Task: estimate the r2SCAN meta-GGA result for a single copper impurity atom in N4 Sc1 Ti4 [C2/m].
Answer: enthalpy of solution of Cu 2.73 eV, Cu dissolution enthalpy under solute-saturated conditions 2.81 eV, lattice volume change per dissolved copper atom 0.8 Å3 and enthalpy of solution at saturation relative to that from the pure element 0.07 eV

Task: estimate the r2SCAN+rVV10 result for a (100)-oriented surface of La5 N4 O1 [I4/m].
Answer: vacuum work function 1.67 eV

Q: What does r2SCAN meta-GGA give for Sc3MgB4F [P3m1]?
A: The B$_0$ is 117 GPa.

Q: What does the study of adsorption in HSE06 (starting from r2SCAN's structures) give for a (100)-oriented surface of Cd2 O8 Zr3 [C2/m]?
A: The ΔE_F* (HSE06) is 2.55 eV.